compound & case & method & remark & average strontium Born charge along a [e] & ⟨Z*bb⟩ of Sr [e] & Born effective charge along c averaged over all Sr ions [e] & average calcium Born charge along a [e] & ⟨Z*bb⟩ of Ca [e] & Born effective charge along c averaged over all Ca ions [e] \\
\hline
SrTiO3–CaTiO3 perovskite superlattice with (001) orientation & alternating 3 and 1 cation layers, stress-free, SG Pmc2₁ (No. 26), pseudocubic a ≤ b & PBEsol on r2SCAN+rVV10 geometries & not checked against measurements & 2.54 & 2.54 & 2.52 & 2.51 & 2.51 & 2.48 \\